Task: estimate the r2SCAN+rVV10 result for P-3m1 MgCl2(0001) on P63/mmc MoS2(0001), fit 2.
Answer: work of separation 0.223 J/m², shortest distance across 3.43 Å and interface dipole -0.0422 eV

Task: estimate the r2SCAN+rVV10 result for Ag(110)/single-layer HfS2.
Answer: unrelaxed work of separation 0.826 J/m², spacing 2.34 Å, work function of the contact 4.12 eV and change of vacuum level on adding the sheet 0.919 eV

Task: estimate the r2SCAN+rVV10 result for Al(111)/GaF3(0001).
Answer: shortest distance across 1.72 Å

Task: estimate the HSE06 + SOC result for an InGaAs (In fraction 0.625)/GaAsSb (Sb fraction 0.4375) heterostructure on InP(001).
Answer: electron barrier from the first layer into the second 0.472 eV, hole barrier from the first layer into the second -0.317 eV, calculated first layer's gap 0.536 eV and calculated second layer's gap 0.690 eV